Calculated properties

Calculations on the reaction O-H* + MoO2Cl2 → O-MoO2Cl* + HCl (first ligand exchange) on Si(111), with one OH on each top Si atom (1.15 nm² slab cell) with transition-state theory on r2SCAN+rVV10 (remark: this method missed its lab check on barriers) yield a log10 of the surface reaction rate constant in s⁻¹, starting from the adsorbed state, at 300 °C of 6.6 and a log10 of the surface reaction rate constant in s⁻¹, starting from the adsorbed state, at 400 °C of 7.6.
Calculations on the reaction O-AlMeCl* + H2O → O-AlCl(OH)* + CH4 (co-reactant's ligand exchange; following O-H* + AlMe2Cl → O-AlMeCl* + CH4; the grafted Al is bonded to one O and one OH of the surface) on hydroxylated (101) surface of α-cristobalite SiO2, 4.9 OH nm⁻², all single silanols (1.63 nm² slab cell) with transition-state theory on ωB97M-V//r2SCAN+rVV10 (remark: r2SCAN+rVV10 missed its lab check on barriers) yield a log10 of the surface reaction rate constant in s⁻¹, starting from the adsorbed state, at 400 °C of 2.7.